TiCuSn4 (P4/mcc), Zr on the Ti site (ZrTi), site fraction 1/4 by SOGGA (remark: doubtful: it includes the strain energy of another functional's geometry) => substitution energy 0.1 eV
ordered Ga0.5Al0.5P (P3m1), B on the Al site (BAl) (site 3 of 4), site fraction 1/16 by DFT-LDA (remark: doubtful: it includes the strain energy of another functional's geometry) => substitution energy 1.8 eV
Ag2Cu2O3 (Fddd), As on the O site (AsO) (next to 4 Cu), site fraction 1/12 by r2SCAN meta-GGA (remark: doubtful) => substitution energy 2.4 eV
ordered In0.75Al0.25As (R-3m), Pb on the In site (PbIn) (site 2 of 2), site fraction 1/12 by SevenNet-l3i5 (machine-learned potential) => substitution energy 0.1 eV
CaMgAl4 (F-43m), Sr on the Ca site (SrCa), site fraction 1/8 by SCAN (remark: doubtful: it includes the strain energy of another functional's geometry) => substitution energy 0.4 eV
SnSi3 (P3m1), As substituting for Si (site 3 of 9), 1 in 27 by HSE06 hybrid DFT => substitution energy 0.2 eV
Cd2ZnSeTe2 (Cm), Br on the Se site (BrSe), site fraction 1/6 by DFT (PBEsol) (remark: doubtful) => substitution energy 0.8 eV
NbSnS3Se (P3m1), Bi on the Sn site (BiSn) (next to 6 S), site fraction 1/6 by r2SCAN+rVV10 => substitution energy 1.6 eV